Computed values

CrRu2Ga2 [I4/mmm, tetragonal] was studied in MACE-MPA-0 (machine-learned potential), where its E_form equals -0.12 eV/atom.
Within MACE-MPA-0 (machine-learned potential), MgTaPtAu [P4/mmm, tetragonal] (2 + 2 superlattice) is found to have a GH of 56.35 GPa, a Young's modulus E in the Hill approximation of 148.7 GPa, a stiffness matrix element C11 of 207.7 GPa, a stiffness matrix element C12 of 99.10 GPa, a stiffness matrix element C13 of 116.3 GPa and a stiffness matrix element C33 of 163.5 GPa.